Computed values

When an isolated slab with 6 metal-atom layers built from bulk P42/nmc ZrO2 in the (110) orientation (indexing cell 3.6 Å × 3.6 Å × 5.2 Å, H2O uptake of 3 per 26 Å² per side) is calculated with PBEsol on r²SCAN+rVV10 geometries (remark: not checked against measurements; some molecules are loosely bound and turn easily; sensitive to the arrangement of H), the absolute vacuum-level difference between the two surfaces is 0.00 eV.
We ran r²SCAN on r²SCAN+rVV10 geometries on a freestanding Hf0.5Zr0.5O2 membrane with (111) faces and 5 cation layers, derived from the centrosymmetric Pbcn polymorph (Miller indices referred to a 4.9 × 5.7 × 5.2 Å cell, alternating Hf and Zr planes, 2 H2O adsorbed per 48 Å² cell on each surface) (remark: not checked against measurements; sensitive to the arrangement of H) and found that its absolute vacuum-level difference between the two surfaces is 0.17 eV.
We ran LDA on r²SCAN+rVV10 geometries on a free-standing (112) film of 8 cation layers cut from tetragonal (P42/nmc) HfO2 (indexed on a 3.6 × 3.6 × 5.2 Å cell, with 3 HF taken up on each face per 36 Å² cell) (remark: not checked against measurements; it may have no barrier to the lower form; sensitive to the arrangement of H; only metastable) and found that its absolute vacuum-level difference between the two surfaces is 0.00 eV.